When N* on a-HfO$_{2}$, OH density 6.7 nm⁻² (coverage 0.84 per nm²) is calculated with ωB97M-V//r2SCAN+rVV10 (remark: not checked against measurements; one small patch, and a learned potential made the glass; a bond of the surface opens), the adsorbate binding energy E$_{b}$ (more negative = stronger binding) is -1.45 eV and the E$_{ads}$ (vs. ½ N$_{2}$) is 3.55 eV.
When the reaction MoOCl4* → MoCl4* + O* on Mo(110) precovered with 10.7 H per nm² (1.12 nm² cell) is calculated with harmonic transition-state theory on r2SCAN+rVV10//rev-vdW-DF2 (remark: the same calculation in rev-vdW-DF2 missed its lab check on clean surfaces' barriers; an adsorbed state may be short-lived; it may split as it lands; the layer rearranges into a higher form than its reference, and a lower one may exist; no saddle, as the path falls straight to the products; may be too fast, as any rise to the separated fragments isn't counted), the base-10 logarithm of the forward reaction rate constant in s⁻¹ at 200 °C is 11.6, the base-10 logarithm of the forward reaction rate constant in s⁻¹ at 300 °C is 11.7 and the base-10 logarithm of the forward reaction rate constant in s⁻¹ at 400 °C is 11.8.